DFT results

[SevenNet-0 (machine-learned potential)] Ba2Sr2P2O (space group I4/mmm): volume = 29 Å³ per atom
[r2SCAN] monoclinic TiHfMg2N4 (space group P2/m): volume = 10 Å³ per atom
[SevenNet-l3i5 (machine-learned potential)] triclinic Pt3NiPd8 (space group P1): volume = 15 Å³ per atom
[PBEsol] Ba3Sr2Nb4O15 (space group P3m1): volume = 14 Å³ per atom